Simulation summary

compound, space group, case, functional, subthreshold swing (SS) of the p-channel transistor [mV per decade], PMOS DIBL [mV/V], hole mobility along the channel [cm²/(V s)], hole–polar-phonon scattering rate in the channel [per ps]
Ga2Te3, Cc, "carriers: holes, level: amset, length: 16, thickness: 5, oxide: 1, gates: 2, supply: 0.7, off: -8", r2SCAN, 71, 63, 290, 36.3